First-principles data

optB86b-vdW predicts that the (101) surface plane of W3RuIr2 (P4/mmm, tetragonal) (10.7 Å thick film) has a D(E) averaged from about 0.2 eV below to about 0.2 eV above EF of 0.881 states/eV per atom. LDA gives Ag2GaAl4 (R-3m, rhombohedral) a D(E) averaged from about 0.4 eV below to about 0.4 eV above EF of 0.312 states/eV per atom. rev-vdW-DF2 predicts that a substitutional lanthanum impurity at the tantalum site (site 2 of 3) in tantalum(IV) selenide (P-6m2, hexagonal) (substitution level 1/16) (remark: doubtful: the cells may differ in a second way, such as a distortion that only some of them made, so their differences needn't come from the stated change) has a D(E) averaged from about 0.4 eV below to about 0.4 eV above EF of 0.614 states/eV per atom. HSE06 gives CsRb3F8 (Immm, orthorhombic) (remark: doubtful: the average over energy may be far from the value at the Fermi level itself, and can even change the other way) a D(E) averaged from about 0.4 eV below to about 0.4 eV above EF of 0.730 states/eV per atom.